Calculated properties

SrTe2 [I4/mcm], (100) surface, 6.9 Å film | DFT-PBEsol | E$_{surf}$: 0.46 J/m²
Mg$_2$CdZnO$_4$ [I$\bar{4}$2m, #121] | DFT (LDA) (remark: doubtful: it includes the strain energy of another functional's geometry) | formation energy per atom: -2.03 eV per atom
Ba$_2$Al [P$\bar{6}$2m, #189], (10$\bar{1}$0) facet, slab thickness = 7.6 Å | DFT-HSE06 | near-Fermi-level density of states (DOS, window half-width ≈ 0.2 eV): 1.236 states/eV per atom
TaNb$_2$Al$_9$ [C2/m, #12] | PET-OMat-S (machine-learned potential) | minimum optical phonon frequency ω$_{min}$ at the Γ point (imaginary modes negative): 106.2 cm-1
YAlSi$_2$ [P$\bar{3}$m1, #164], (10$\bar{1}$1) facet, slab thickness = 16.9 Å | DFT-HSE06 | computed bandgap energy: 0.00 eV
La$_3$Mn$_2$Sb$_3$O$_{14}$ [R$\bar{3}$m, #166], $\mathrm{Ge_{Sb}}$ defect, substitution level 1/6 | DFT-PBEsol | computed energy gap between occupied and unoccupied states: 0.000 eV
TiSn2S2Se4 [P-3m1], Cl substituting for Se (next to 3 Ti), 1 in 16 | r²SCAN+D3(BJ) | unit-cell edge length a: 3.688 angstrom | c: 18.21 angstrom | mean dopant-site bond length (CN = 3): 2.609 angstrom | relative change in mean atomic volume: -0.189 %
SrPd$_2$Sb$_2$ [P4/nmm, #129], (100) facet, slab thickness = 13.9 Å | DFT-PBEsol | E$_{surf}$: 0.77 J/m²
VMo$_2$CrN$_4$ [P3m1, #156] | DFT-r2SCAN | atomic volume: 9.2 Å^3/atom
Ta$_2$MoSi$_2$ [P4/mbm, #127], $\mathrm{Al_{Si}}$ defect, substitution level 1/12 | r²SCAN-L (remark: doubtful: it includes the strain energy of another functional's geometry) | substitution energy: 0.55 eV
LiAlSe₂ (110) [I4̄2d, tetragonal], 8.3 Å thin film | TM | E$_{surf}$: 0.58 J/m²
Sr$_3$PtIn$_3$Sn$_2$ [P$\bar{6}$2m, #189] | r²SCAN-L | formation energy per atom: -0.67 eV per atom
Y8Si3Te3Se [R-3m], neutral H interstitial, 30-atom cell | DFT-r2SCAN | near-Fermi-level density of states (DOS, window half-width ≈ 0.4 eV): 0.353 states/eV per atom
W$_2$MoVTe$_8$ [P3m1, #156], neutral vanadium-on-W antisite (site 1 of 2), 36-atom supercell, referenced to the pure elements | rVV10 | energy of formation: -0.55 eV
Y2Rh3Si [P63/mmc] | DFT-PBEsol | minimum optical phonon frequency ω$_{min}$ at the Γ point (imaginary modes negative): 72.20 cm-1
ordered Rb$_{0.5}$K$_{0.5}$Cl [Fm$\bar{3}$m, #225], (110) facet, slab thickness = 10.8 Å | DFT-PBEsol | E$_{surf}$: 0.19 J/m²
Ba$_2$Mn$_2$As$_2$O [C2/m, #12], neutral $\mathrm{V_{O}}$ defect, calculated in a cell of 28 atoms | DFT-PBEsol (remark: doubtful) | computed widest band gap in the vicinity of the Fermi level: 0.273 eV
Ba$_3$SrNb$_2$O$_9$ [P$\bar{3}$m1, #164], $\mathrm{Cl_{O}}$ defect (6-fold site), substitution level 1/18 | LAK (remark: doubtful: it includes the strain energy of another functional's geometry) | substitution energy: 3.04 eV
V5Sb4 [I4/m], Nb substituting for V (12-fold site), 1 in 15 | r²SCAN+SOC | substitution energy: -0.21 eV
W$_2$Rh$_9$Zn [P4/mmm, #123], $\mathrm{In_{Zn}}$ defect, substitution level 1/4 | SOGGA | near-Fermi-level density of states (DOS, window half-width ≈ 0.4 eV): 0.763 states/eV per atom
Ti2Pd3 [Cmcm], (100) surface, 14.1 Å film | DFT-r2SCAN | near-Fermi-level density of states (DOS, window half-width ≈ 0.2 eV): 1.034 states/eV per atom
Ca3Hg2As2P2 [Cm] | vdW-DF3-opt1 | near-Fermi-level density of states (DOS, window half-width ≈ 0.4 eV): 0.117 states/eV per atom
CaCuO$_2$ [Cmcm, #63], neutral $\mathrm{V_{Cu}}$ defect, 32-atom supercell, referenced to the pure elements | r²SCAN+D3(BJ)-ATM (remark: doubtful) | energy of formation: 1.07 eV
ScTe2 [Immm], (001) surface, 13.5 Å film | DFT-HSE06 (remark: doubtful) | near-Fermi-level density of states (DOS, window half-width ≈ 0.2 eV): 0.300 states/eV per atom
CuMn$_4$GaSe$_8$ [I$\bar{4}$m2, #119] | DFT-r2SCAN | unit-cell edge length a: 7.504 angstrom | c: 10.61 angstrom
MgPbSSe [P$\bar{6}$m2, #187], (11$\bar{2}$0) facet, slab thickness = 8.0 Å | HISS (remark: doubtful: it includes the strain energy of another functional's geometry) | E$_{surf}$: 0.21 J/m²
Hf$_2$N (dihafnium nitride) [P$\bar{3}$m1, #164], (10$\bar{1}$0) facet, slab thickness = 13.9 Å | r²SCAN+SOC (remark: doubtful: it includes the strain energy of another functional's geometry) | E$_{surf}$: 2.78 J/m²
W4Mo3 [R3m], (11-20) surface, 8.9 Å film | DFT-r2SCAN | computed bandgap energy: 0.00 eV
Ag7In3 [C2/m] | DFT-r2SCAN | near-Fermi-level density of states (DOS, window half-width ≈ 0.2 eV): 0.260 states/eV per atom
cotunnite lead(II) chloride, (100) facet, slab thickness = 7.7 Å | TASK | computed minimum direct band gap: 5.186 eV; vs measured: bulk PbCl2 (orthorhombic, Pnma): band gap = 4.86 eV (5 K, from n=1 and n=2 excitons, assumed hydrogenic, exciton series)
KMgCuS$_2$ [P$\bar{1}$, #2], $\mathrm{Bi_{S}}$ defect, substitution level 1/12 | DFT-HSE06 | computed widest band gap in the vicinity of the Fermi level: 1.544 eV | computed energy gap between occupied and unoccupied states: 1.032 eV | total spin magnetic moment of the cell: 1 μ_B | maximum site-projected spin moment: 0.199 μ_B
Y$_2$SnS [I4$_1$/amd, #141] | DFT (LDA) | near-Fermi-level density of states (DOS, window half-width ≈ 0.4 eV): 0.300 states/eV per atom